1. δ3-MoN, N-site O (ON) (site 2 of 2), substitution level 1/16: DFT-PBE ΔE_sub -1.14 eV
2. tetragonal C1 Nb1 (space group I4/mmm, tetragonal), C-site P (PC), doped at 1 in 16, biaxially strained by +1.6% in the (001) plane: LAK (remark: doubtful: it includes the strain energy of another functional's geometry) ΔE_sub 1.38 eV
3. monoclinic Se2 Zr1 (space group P2₁/c, monoclinic), Se-site N (NSe) (4-fold site), substitution level 1/16: DFT (LDA) ΔE_sub 0.85 eV
4. ZrMoS3Te (space group P3m1), Ta substituting for Zr, 1 in 4: PW91 (remark: doubtful: it includes the strain energy of another functional's geometry) ΔE_sub 1.01 eV
5. cubic C3 Ge1 Si4 (space group P4̄3m, cubic), Ge-site As (AsGe), substitution level 1/4: DFT-r2SCAN ΔE_sub -1.43 eV
6. hexagonal Se2 Ta1 Te2 W1 (space group P6̄m2, hexagonal), W-site Nb (NbW), substitution level 1/4: rev-vdW-DF2 ΔE_sub -1.04 eV
7. zinc-blende GaN (space group F-43m), Sn substituting for Ga, 1 in 16: PBE+D3(BJ) (remark: doubtful: it includes the strain energy of another functional's geometry) ΔE_sub 2.17 eV
8. cubic Cs1 I6 Pt1 Rb1 (space group F4̄3m, cubic), Rb-site Ba (BaRb), substitution level 1/4: rev-vdW-DF2 (remark: doubtful) ΔE_sub -1.91 eV
9. orthorhombic I1 Sb1 Se1 (space group Pnma, orthorhombic), Se-site S (SSe), substitution level 1/8: optB88-vdW (remark: doubtful: it includes the strain energy of another functional's geometry) ΔE_sub -0.24 eV
10. cubic Hg1 In4 Mg1 S8 (space group F4̄3m, cubic), Hg-site Au (AuHg), substitution level 1/4: SevenNet-0+D3(BJ) (machine-learned potential) ΔE_sub 0.41 eV
11. Pb2SSe (space group P4mm), Sn substituting for Pb (next to 2 S and 4 Se), 1 in 16: DFT-r2SCAN ΔE_sub 0.50 eV
12. rhombohedral ordered In₀.₅Al₀.₅Sb (space group R3m, rhombohedral), Sb-site Ge (GeSb) (next to 3 Al and 1 In), substitution level 1/14: PBE+D3 (remark: doubtful: it includes the strain energy of another functional's geometry) ΔE_sub 0.77 eV